Calculated properties

bare InAs(110), reaction H2S → SH* + H* (dissociative adsorption), 1.57 nm² cell by transition-state theory on HSE06-D3(BJ)//r2SCAN+rVV10 (remark: r2SCAN+rVV10 missed its lab check on barriers) => base-10 logarithm of the per-site rate (s⁻¹, per free site) of barrier crossing from the gas at 1 Torr and 200 °C 0.4, base-10 logarithm of the per-site rate (s⁻¹, per free site) of barrier crossing from the gas at 1 Torr and 300 °C 0.7, base-10 logarithm of the per-site rate (s⁻¹, per free site) of barrier crossing from the gas at 1 Torr and 400 °C 0.9, log₁₀ of the first-order rate constant for reaction from the adsorbed state, in s⁻¹, at 100 °C -0.6, log₁₀ of the first-order rate constant for reaction from the adsorbed state, in s⁻¹, at 200 °C 2.1, log₁₀ of the first-order rate constant for reaction from the adsorbed state, in s⁻¹, at 300 °C 3.9
ZrHfO4 [Pc], F_O–Sc_Hf pair, polar orthorhombic polymorph, (001) planes occupied alternately by hafnium and zirconium, defect of net charge -2 at the oxygen position 2.04 to 2.16 Å from 2 Zr and 2.13 Å from 1 Hf by r²SCAN (remark: such values missed their lab check) => initial-state O 1s core-level shift (CLS, binding-energy scale) from pristine bulk for one atom in the shell 3.2 Å from the defect center, higher in value of the shell's 2 site classes -0.19 eV, initial-state O 1s core-level shift ΔEB with respect to the perfect crystal for the atom at 3.3 Å from the defect centre -0.16 eV, initial-state O 1s core-level shift ΔEB with respect to the perfect crystal for the atom at 3.6 Å from the defect centre -0.21 eV, initial-state EB(defective) − EB(pristine) for O 1s, averaged over 2 atoms 3.8 Å from the defect center -0.34 eV, initial-state O 1s core-level shift ΔEB with respect to the perfect crystal for the atom at 5.8 Å from the defect centre -0.42 eV
the reactant complex of the gas-phase oxidative addition Ru(cod)(CO)2 + SiH2Cl2 → Ru(SiH2Cl)(cod)Cl(CO)2, singlet; cod: 1,5-cyclooctadiene by ωB97M-V//ωB97X-D3(BJ) (remark: not checked against measurements) => H(298 K) − ΣH(free reactants, 298 K) -40.6 kJ/mol
bixbyite In2O3 [Ia-3], Rh on In's site, charge +2, spin 1, on the In site with 6 O at a mean 2.18 Å, about Ci symmetry, nucleus: O with 1 Rh at 2.02 Å and 3 In at 2.22 to 2.28 Å, 2.02 Å from the atom with the most spin, mean of 2 alike by r2SCAN on HSE06 geometries (remark: in a test radical the isotropic part was over 25% off the all-electron value) => isotropic part of the ¹⁷O hyperfine tensor -1.24 MHz, axial component of the ¹⁷O hyperfine tensor, (A∥ − A_iso)/2 -2.53 MHz
InGaZnO4 (R3m) with P on 11.1% of the Zn sites (1.4×10²¹ cm⁻³), crystal with Ga and Zn in separate layers, periodic array of neutral dopants, at the undoped r2SCAN lattice, site symmetry m, no spin-orbit coupling by LAK on r2SCAN geometries (remark: the same calculation in HSE06 missed its lab check; the host is distorted throughout the cell; another form is close in energy, and other methods may prefer it) => rigid-band blue shift of the absorption edge of the undoped host at the same electron density 1.323 eV, optical mass m_opt of the unperturbed host bands filled to the same electron concentration 0.466 m_e, unscreened plasma frequency ħω_p (rigid-band model of the undoped host, same electron density) 2.01 eV
(0001) surface of AlN, hydrogen-terminated away from the reaction site, reaction H2(g) + C2H5* → H* + C2H6(g) (exchange with a surface group; the molecule's H atom bonds to the surface group's C atom, and the rest of the molecule stays on the surface) at a surface Al atom, H adatoms at 0.75 per surface atom, one of them on an adjacent Al, 1.00 nm² cell by RPBE//r2SCAN+rVV10 (remark: not checked against measurements; a higher saddle may lie on the way) => activation barrier relative to the adsorbed state 0.69 eV, TS energy vs. separated reactants 0.58 eV
pristine surface of amorphous Al2O3, Cl atom (bonded to Ti, and to Al of the surface; one of 2 alike) of intact adsorbed TiCl4, 0.90 nm⁻² coverage by r2SCAN on r2SCAN+rVV10 geometries (remark: one small patch, and a learned potential made the glass; at best metastable, as a reacted form is lower) => Bader atomic charge q(Cl) in the electronic ground state -0.72 e, Bader charge on Cl in the core-hole state, including the charge of the hole 0.01 e, Bader electrons gained by the adsorbate upon core-hole creation (overestimates the charge transfer) 0.16, difference between the highest and lowest initial-state Cl 2p3/2 shifts of like atoms 0.06 eV
Li+Ta co-substituted AlN in the zinc blende structure (cation site fractions: Li 8.33%, Ta 8.33%), 0 GPa, Al40Li4Ta4N48 quasirandom supercell, single configuration by HSE06 on r2SCAN+rVV10 geometries (remark: not checked against measurements) => valence-band maximum relative to that of the wurtzite phase, aligned at the anions 0.42 eV, E_CBM − E_CBM(wurtzite), aligned at the anions 0.17 eV